Calculated properties

At the HSE06+D3 level, trigonal In5Ga3Te4Se4 (P3m1) (-1.5% (0001) biaxial strain) shows a lattice strain Δd/d0 of the (0001) planes of 1.539 %.

At the r²SCAN+D3(BJ) level, trigonal HfZrTaSe6 (P3m1) (-0.5% (0001) biaxial strain) shows a lattice strain Δd/d0 of the (0001) planes of 0.219 %.

At the HSE level, trigonal Ba3SrTaNbO9 (P3m1) (+2% (0001) biaxial strain) shows a lattice strain Δd/d0 of the (0001) planes of -2.456 %.

According to r²SCAN, trigonal Pd2In3 (P-3m1) (-2.4% (0001) biaxial strain) has a lattice strain Δd/d0 of the (0001) planes of 1.739 %.

At the r²SCAN+rVV10 level, trigonal Pb2In2S3Po2 (P-3m1) (+1.6% (0001) biaxial strain) shows a lattice strain Δd/d0 of the (0001) planes of -1.655 %.

According to r²SCAN, rhombohedral Pb2Y2ZnW2O12 (R-3) (-0.5% (0001) biaxial strain) has a lattice strain Δd/d0 of the (0001) planes of 0.473 %.

At the r²SCAN level, LuGaB2O6 (R-3) (-1.5% biaxial strain in the (0001) plane) shows a lattice strain Δd/d0 of the (0001) planes of 1.567 %.

At the r²SCAN level, rhombohedral La2VNiO6 (R-3) (+0.5% (0001) biaxial strain) (remark: not the ground state) shows a lattice strain Δd/d0 of the (0001) planes of -0.421 %.

At the GGA-PBEsol level, rhombohedral Fe3CoSi4 (R3) (+2.4% (0001) biaxial strain) shows a lattice strain Δd/d0 of the (0001) planes of -1.371 %.

At the r²SCAN level, trigonal TaOsAgO6 (P312) (-2% (0001) biaxial strain) shows a lattice strain Δd/d0 of the (0001) planes of 2.431 %.

At the r²SCAN+rVV10 level, trigonal MoVTe4 (P-3m1) (-2% (0001) biaxial strain) shows a lattice strain Δd/d0 of the (0001) planes of 1.054 %.

According to r²SCAN, rhombohedral Ti2CoNiSi2 (R3m) (+3% (0001) biaxial strain) has a lattice strain Δd/d0 of the (0001) planes of -3.251 %.

According to HSE, rhombohedral Be2Mg3Se2Te3 (R3m) (-1% (0001) biaxial strain) has a lattice strain Δd/d0 of the (0001) planes of 0.579 %.

According to r²SCAN, rhombohedral Na2Hg2CaBi2 (R-3m) (+2% (0001) biaxial strain) has a lattice strain Δd/d0 of the (0001) planes of -1.296 %.

At the r²SCAN level, rhombohedral Ta7Co6 (R-3m) (-0.5% (0001) biaxial strain) shows a lattice strain Δd/d0 of the (0001) planes of 0.377 %.

According to r²SCAN, hexagonal PdPtGe (P6_3mc) (+2.4% (0001) biaxial strain) has a lattice strain Δd/d0 of the (0001) planes of -3.640 %.

At the HSE level, trigonal CsLiZrF6 (P312) (-1.5% (0001) biaxial strain) shows a lattice strain Δd/d0 of the (0001) planes of 1.163 %.

According to HSE, rhombohedral CSi5 (R32) (+1% (0001) biaxial strain) has a lattice strain Δd/d0 of the (0001) planes of -0.191 %.

According to HSE, rhombohedral LuBiC3N6 (R3) (+2% (0001) biaxial strain) has a lattice strain Δd/d0 of the (0001) planes of -1.236 %.

At the GGA-PBEsol level, GaAl3As4 (R3m) (-3% biaxial strain in the (0001) plane) shows a lattice strain Δd/d0 of the (0001) planes of 1.646 %.

At the HSE level, trigonal Ga2Al4P5As (P3m1) (-3% (0001) biaxial strain) shows a lattice strain Δd/d0 of the (0001) planes of 1.521 %.

According to r²SCAN, rhombohedral LaCuO3 (+0.5% (0001) biaxial strain) has a lattice strain Δd/d0 of the (0001) planes of -0.419 %.

According to r²SCAN, trigonal Sn9Si7 (P3m1) (-1.5% (0001) biaxial strain) has a lattice strain Δd/d0 of the (0001) planes of 0.701 %.

According to r²SCAN, rhombohedral Ti3NiS6 (R-3) (+0.8% (0001) biaxial strain) has a lattice strain Δd/d0 of the (0001) planes of -0.435 %.

At the r²SCAN level, rhombohedral SrPd4O8 (R-3m) (-3% (0001) biaxial strain) shows a lattice strain Δd/d0 of the (0001) planes of 3.072 %.

At the HSE level, rhombohedral SrAsH (R3m) (-0.75% (0001) biaxial strain) shows a lattice strain Δd/d0 of the (0001) planes of 0.568 %.

According to HSE06+D3, rhombohedral Ge2S3H2 (R-3) (+0.75% (0001) biaxial strain) has a lattice strain Δd/d0 of the (0001) planes of -0.734 %.

According to r²SCAN, SnPbSi4CGe5 (R3) (+2.4% biaxial strain in the (0001) plane) has a lattice strain Δd/d0 of the (0001) planes of -0.783 %.

At the r²SCAN level, SnPdTe3Se (P3m1) (-0.75% biaxial strain in the (0001) plane) shows a lattice strain Δd/d0 of the (0001) planes of 1.238 %.

According to rev-vdW-DF2, trigonal Mo2STe3 (P3m1) (+3% (0001) biaxial strain) has a lattice strain Δd/d0 of the (0001) planes of -1.484 %.

According to r²SCAN+D3(BJ), trigonal ZrSe2O6 (P-3m1) (-3% (0001) biaxial strain) has a lattice strain Δd/d0 of the (0001) planes of 4.855 %.

According to r²SCAN, rhombohedral Li3In2 (R-3m) (+0.5% (0001) biaxial strain) has a lattice strain Δd/d0 of the (0001) planes of -0.034 %.